At the r2SCAN level, K2RhN2 [P-3m1] shows a Rh 4d projected DOS at the Fermi level (states/eV per Rh atom) of 0.25 and a N 2p projected DOS at the Fermi level (states/eV per N atom) of 0.25.

According to r2SCAN+rVV10, Cu2HgSnTe2S2 [C2] has a Cu 3d projected DOS at the Fermi level (states/eV per Cu atom) of 0.005, a Hg 5d projected DOS at the Fermi level (states/eV per Hg atom) of 0.00, a Sn 5s projected DOS at the Fermi level (states/eV per Sn atom) of 0.00, a Sn 5p projected DOS at the Fermi level (states/eV per Sn atom) of 0.00, a Te 5s projected DOS at the Fermi level (states/eV per Te atom) of 0.00 and a Te 5p projected DOS at the Fermi level (states/eV per Te atom) of 0.004.

According to r2SCAN, the barium copper silver arsenide BaCuAgAs2 [I-4m2] has a Ba 5d projected DOS at the Fermi level (states/eV per Ba atom) of 0.25, a Cu 3d projected DOS at the Fermi level (states/eV per Cu atom) of 0.094, an Ag 4d projected DOS at the Fermi level (states/eV per Ag atom) of 0.062, an As 4s projected DOS at the Fermi level (states/eV per As atom) of 0.051 and an As 4p projected DOS at the Fermi level (states/eV per As atom) of 0.47.

At the r2SCAN level, intermetallic Sr2AgAu3In4 [P-4m2] shows a Sr 4d projected DOS at the Fermi level (states/eV per Sr atom) of 0.52, an Ag 4d projected DOS at the Fermi level (states/eV per Ag atom) of 0.060, an Au 5d projected DOS at the Fermi level (states/eV per Au atom) of 0.089, an In 5s projected DOS at the Fermi level (states/eV per In atom) of 0.054 and an In 5p projected DOS at the Fermi level (states/eV per In atom) of 0.60.

At the r2SCAN level, HfNb3C4 [Cmmm] shows a Hf 5d projected DOS at the Fermi level (states/eV per Hf atom) of 0.21, a Nb 4d projected DOS at the Fermi level (states/eV per Nb atom) of 0.58 and a C 2p projected DOS at the Fermi level (states/eV per C atom) of 0.18.

At the r2SCAN level, YPt2Si2 [P4/nmm] shows an Y 4d projected DOS at the Fermi level (states/eV per Y atom) of 0.64, a Pt 5d projected DOS at the Fermi level (states/eV per Pt atom) of 0.33 and a Si 3p projected DOS at the Fermi level (states/eV per Si atom) of 0.32.

According to r2SCAN, PSZr2 [R3m] has a Zr 4d projected DOS at the Fermi level (states/eV per Zr atom) of 1.12, a P 3p projected DOS at the Fermi level (states/eV per P atom) of 0.14 and a S 3p projected DOS at the Fermi level (states/eV per S atom) of 0.086.

At the r2SCAN level, La2Pd5Ge2 [P4/mmm] shows a La 5d projected DOS at the Fermi level (states/eV per La atom) of 0.57, a La 4f projected DOS at the Fermi level (states/eV per La atom) of 0.053, a Pd 4d projected DOS at the Fermi level (states/eV per Pd atom) of 0.23, a Ge 4s projected DOS at the Fermi level (states/eV per Ge atom) of 0.027 and a Ge 4p projected DOS at the Fermi level (states/eV per Ge atom) of 0.52.

According to r2SCAN, the molybdenum manganese nickel phosphide MoMnNi2P4 [Pmm2] has a Mo 4d projected DOS at the Fermi level (states/eV per Mo atom) of 0.42, a Mn 3d projected DOS at the Fermi level (states/eV per Mn atom) of 0.37, a Ni 3d projected DOS at the Fermi level (states/eV per Ni atom) of 0.32 and a P 3p projected DOS at the Fermi level (states/eV per P atom) of 0.15.

At the r2SCAN level, Ca3Ni2Ga4 [C2/m] shows a Ca 3d projected DOS at the Fermi level (states/eV per Ca atom) of 0.33, a Ni 3d projected DOS at the Fermi level (states/eV per Ni atom) of 0.47, a Ga 4s projected DOS at the Fermi level (states/eV per Ga atom) of 0.042 and a Ga 4p projected DOS at the Fermi level (states/eV per Ga atom) of 0.48.

At the r2SCAN level, intermetallic La5Co2Au [I4/mcm] shows a La 5d projected DOS at the Fermi level (states/eV per La atom) of 0.70, a La 4f projected DOS at the Fermi level (states/eV per La atom) of 0.081, a Co 3d projected DOS at the Fermi level (states/eV per Co atom) of 0.42 and an Au 5d projected DOS at the Fermi level (states/eV per Au atom) of 0.033.

At the r2SCAN level, intermetallic CaPtAl2 [Cmcm] shows a Ca 3d projected DOS at the Fermi level (states/eV per Ca atom) of 0.33, a Pt 5d projected DOS at the Fermi level (states/eV per Pt atom) of 0.15 and an Al 3p projected DOS at the Fermi level (states/eV per Al atom) of 0.40.

According to r2SCAN, the scandium ruthenium carbide Sc3RuC3 [Cmcm] has a Sc 3d projected DOS at the Fermi level (states/eV per Sc atom) of 0.66, a Ru 4d projected DOS at the Fermi level (states/eV per Ru atom) of 1.18 and a C 2p projected DOS at the Fermi level (states/eV per C atom) of 0.34.

According to r2SCAN, intermetallic SrLa5In4 [P4/mmm] has a Sr 4d projected DOS at the Fermi level (states/eV per Sr atom) of 0.38, a La 5d projected DOS at the Fermi level (states/eV per La atom) of 0.55, a La 4f projected DOS at the Fermi level (states/eV per La atom) of 0.061, an In 5s projected DOS at the Fermi level (states/eV per In atom) of 0.041 and an In 5p projected DOS at the Fermi level (states/eV per In atom) of 0.20.

At the r2SCAN level, intermetallic Mg2ZnGa [P2_1/m] shows a Zn 3d projected DOS at the Fermi level (states/eV per Zn atom) of 0.008, a Ga 4s projected DOS at the Fermi level (states/eV per Ga atom) of 0.031 and a Ga 4p projected DOS at the Fermi level (states/eV per Ga atom) of 0.54.

At the r2SCAN level, the copper nickel titanium sulfide Cu2NiTi3S8 [R-3m] shows a Cu 3d projected DOS at the Fermi level (states/eV per Cu atom) of 0.082, a Ni 3d projected DOS at the Fermi level (states/eV per Ni atom) of 0.050, a Ti 3d projected DOS at the Fermi level (states/eV per Ti atom) of 0.096 and a S 3p projected DOS at the Fermi level (states/eV per S atom) of 0.062.